First-principles data

MgS2 in Pa-3, +1% biaxial strain in the (001) plane by PBEsol -> wavenumber of the lowest-lying optical phonon at the Brillouin zone centre (negative if imaginary) 112.8 cm^-1, average lattice thermal conductivity at 300 K 9.232 W m-1 K-1, orientation-averaged phonon thermal conductivity at 300 K for isotopically pure material 9.410 W m-1 K-1
orthorhombic SiTe₂ in Ibam, under biaxial strain of -1.5% in the (001) plane by vdW-DF3-opt1 -> wavenumber of the lowest-lying optical phonon at the Brillouin zone centre (negative if imaginary) 52.89 cm^-1
MgZnHfTiN4 in P2/m, +2.4% biaxial strain in the (001) plane, other dimensions held by PBEsol -> wavenumber of the lowest-lying optical phonon at the Brillouin zone centre (negative if imaginary) -236.1 cm^-1
cubic AgAlCu₄ in F4̄3m by HSE06 -> wavenumber of the lowest-lying optical phonon at the Brillouin zone centre (negative if imaginary) 49.66 cm^-1
TaBTe in R-3m by HSE06+D3(BJ) -> wavenumber of the lowest-lying optical phonon at the Brillouin zone centre (negative if imaginary) 86.08 cm^-1
trigonal S₂Se₂Sn₃Te₂ in P3m1 by rVV10 -> wavenumber of the lowest-lying optical phonon at the Brillouin zone centre (negative if imaginary) 17.81 cm^-1
Y2CoPtB in P4/mmm by MACE-MPA-0 (machine-learned potential) -> wavenumber of the lowest-lying optical phonon at the Brillouin zone centre (negative if imaginary) -43.65 cm^-1
monoclinic BiCuMg in C2/m by PBEsol -> wavenumber of the lowest-lying optical phonon at the Brillouin zone centre (negative if imaginary) 35.69 cm^-1